Simulation summary

| Compound | Symmetry | Case | Theory | Remark | Result |
|---|---|---|---|---|---|
| Cd3ZnSe4 | No. 160 | P = 3 GPa | DFT (PBEsol) | - | atomic volume 25.3 Å³/atom |
| P2Se3 | P-3m1 | - | r2SCAN+D3(BJ) | - | E_f 0.08 eV/atom |
| WPtCu | P-6m2 | - | DFT (PBEsol) | - | lowest zone-center optical phonon frequency (negative if imaginary) 81.54 cm-1 |
| ScZnIn | No. 216 | - | MS-PBEl | - | electronic DOS in a window of about ±0.2 eV centered on the Fermi energy 0.234 states/eV per atom; average band velocity magnitude at EF 4.209 10⁵ m/s |
| InGaSe2Te | No. 8 | (001) biaxial strain, ε = -2.25% | optPBE-vdW | - | lowest zone-center optical phonon frequency (negative if imaginary) 11.56 cm-1 |
| Ti3Zn2Ge | No. 123 | - | DFT (PBEsol) | without LO-TO splitting | ω_max(Γ) 265 cm-1 |
| RuAl3 | No. 164 | - | DFT (PBEsol) | - | electronic DOS in a window of about ±0.2 eV centered on the Fermi energy 0.558 states/eV per atom; directionally averaged bare plasma frequency 7.030 eV; ωp (basal plane) 6.674 eV; c-axis Drude plasma frequency 7.694 eV; direction-averaged resistivity scaling figure of merit (ρ0λ) 7.759 10⁻¹⁶ Ω m²; (ρλ)_ab 8.421 10⁻¹⁶ Ω m² |
| Mg3Rh2PtIn3 | No. 189 | - | HSE06 hybrid DFT | - | atomic volume 17.7 Å³/atom |
| MgZnSe2 | No. 166 | (10-10) biaxial strain, ε = -3.6% | r2SCAN meta-GGA | - | atomic volume 18.8 Å³/atom |
| K2NaLiSSe | No. 25 | - | DFT (PBEsol) | without LO-TO splitting | ω_max(Γ) 299 cm-1 |
| Al3NP2 | No. 21 | - | TM | doubtful: it includes the strain energy of another functional's geometry | E_f -0.64 eV/atom |
| MgAuCuSn | F-43m | on the lattice of MgNiCuSn | HSE03 | without LO-TO splitting | ω_max(Γ) 283 cm-1 |
| Mn2NiSi | No. 123 | - | optB86b-vdW | - | magnetic moment 0.93 μ_B/atom |
| SrRh2As2 | I4/mmm | +3.6% uniaxial strain along [001] | HSE06 hybrid DFT | - | electronic DOS in a window of about ±0.2 eV centered on the Fermi energy 0.354 states/eV per atom; strain energy 5.789 meV/atom; uniaxial tensile stress (negative in compression) 2.626 GPa |
| Zn2Y | No. 227 | - | HISS+SOC | - | theoretical Eg 0.00 eV |
| CuO (copper(II) oxide) | No. 131 | - | PET-OMAD-S (machine-learned potential) | - | bulk modulus 150 GPa |